Simulation summary

compound & symmetry & system & functional & remark & formation energy [eV] \\
\hline
In3AgAu12 & Amm2 & Au_In[0] center (site 2 of 2), vs. pure elements, 32 atoms/cell & r²SCAN & - & 0.56 \\
HfTlS2F & P21/m & V_Hf[0] center, vs. pure elements, 30 atoms/cell & PBEsol & - & 8.90 \\
Ti2NbRuAl4 & Pmmm & neutral H interstitial, 32-atom cell, from the pure elements & MACE-MPA-0 (machine-learned potential) & - & 0.00 \\
Zn4Cd3Se7 & R3 & V_Cd[0] center, vs. pure elements, 42 atoms/cell & HSE06 & doubtful: it includes the strain energy of another functional's geometry & 4.36 \\
Ta2Ba3O7 & I4/mmm & V_Ta[0] center, vs. pure elements, 24 atoms/cell & TM & doubtful: it includes the strain energy of another functional's geometry & 4.38 \\
Ba2ZnNAs & P21/m & neutral N interstitial, 30-atom cell, from the pure elements & PET-OMat-S+D3(BJ) (machine-learned potential) & - & 0.61 \\
Ca4Mg & I4/m & neutral Mg vacancy, 25-atom cell, Ca-rich & r2SCAN+D3(BJ)-ATM & - & 0.68 \\
Y$_3$Mn$_2$Ge$_7$ & P2/m & neutral Y on the Mn site, 24-atom host supercell, chemical potentials taken from the elemental phases & r²SCAN & doubtful & -0.04 \\